DFT results

In3Au7Pd8 (space group Cmmm); r2SCAN+rVV10; volume 16 Å³/atom
LiSi2P3 (space group Cmc21); G0W0 from r2SCAN; offset of the lowest direct bandgap above the fundamental bandgap in one-shot GW before excitonic corrections 0.16 eV
Sr5O4Te (space group I-4); DFT-r2SCAN; magnetization M 0.0 μB/atom
OsBeSi (space group P3112), (10-11) surface; DFT-r2SCAN (remark: may be polar); surface energy 2.6 J/m2
Sn4Al7Mg4Na15O30 (space group C2); DD-r2SCANH with spin-orbit coupling; Eg^dir − Eg (DD-r2SCANH) 0.11 eV
TcTiZr3HfSe12 (space group P1); r2SCAN+rVV10; E_form -1.3 eV per atom
Pb3Zr6C4 (space group R3m); DFT-r2SCAN (remark: the magnetic order is undecided); magnetization M 0.0 μB/atom
Tl4PbU3O12 (space group Im-3m); DFT-r2SCAN; calculated band-gap energy 1.8 eV
Ti6C5Sb (space group P63/mmc); DFT-r2SCAN; weighted surface energy of the Wulff shape 1.52 J/m2; percentage area of the main crystallographic form in the equilibrium habit 54 %; flatness of the crystal's equilibrium form 2.63; degree of elongation of the equilibrium particle shape 1; equilibrium morphology sphericity 0.78; formation energy ΔEf for a 5 nm crystallite -0.738 eV per atom
PaLiO3 (space group R-3m); DFT-HSE06; calculated smallest direct band-gap energy Eg,dir 5.04 eV
MgCs4S3 (space group P-1); r2SCAN+rVV10; E_form -1.4 eV per atom
LiCu3 (space group Pmmn); DFT-r2SCAN; bulk elastic modulus 103 GPa
Al2SiSe (space group P-4m2); r2SCAN+rVV10; E_form -0.3 eV per atom
monoclinic bismuth titanate, put: donor, on: anion, density: saturated, kelvin: 300, level: hse06-edges; py-sc-fermi, on r2SCAN's energies with HSE06's band edges; log10 of the free electron concentration in cm⁻³ at 300 K 6.5; log10 of the dissolved donor concentration in cm⁻³ 20.3; Fermi level position below the conduction band minimum at 300 K 0.79 eV
Ni2SbTe (space group P-3m1); DFT-r2SCAN; shear modulus of elasticity 48 GPa; modulus of elasticity 125 GPa
Zr2CSb2 (space group P-3m1); DFT-r2SCAN; calculated band-gap energy 0.0 eV